Simulation summary

Q: What does r²SCAN+SOC give for hole transport in monoclinic Ag2GeS3 in Cc, #9 (remark: The undoped crystal's own electrons and holes change the coefficient by 10 μV/K or more up to 10¹⁹ per cm³ at 900 K, and the second set's often at heavier doping and lower temperature too. Those values, of which some even have their sign reversed, hang on the gap, and on giving electrons and holes the same relaxation time. r2SCAN usually makes a gap too narrow. HSE06 gives these bands a gap of 1.54 eV)?
A: The Seebeck coefficient at 900 K (doping 1e+18 per cm³) is -35 μV/K, the Seebeck coefficient at 900 K (doping 1e+19 per cm³) is 554 μV/K, the Seebeck coefficient at 900 K (doping 1e+20 per cm³) is 380 μV/K and the Seebeck coefficient at 900 K (doping 1e+21 per cm³) is 187 μV/K.